Calculated properties

Compound, Space group, Case, Functional, Result
Bi3S3O2, "I4/mmm, #139", under biaxial strain of +1.6% in the (001) plane, PET-OMat-S+D3(BJ) (machine-learned potential), lowest optical phonon frequency at Γ (imaginary shown as negative) 11.52 cm-1
ordered ScZn2Al0.5Ga1.5, "C222, #21", -, PET-OMat-S (machine-learned potential), lowest optical phonon frequency at Γ (imaginary shown as negative) 19.92 cm-1
Y2SeH4, R-3m, on the lattice of Y2SH4, r2SCAN+D3(BJ), lowest optical phonon frequency at Γ (imaginary shown as negative) 123.7 cm-1; mean clamped-ion dielectric constant 7.524; long-wavelength index of refraction (isotropic average) 2.743
HgPdAu6, "I4/mmm, #139", -, BLYP, lowest optical phonon frequency at Γ (imaginary shown as negative) 48.48 cm-1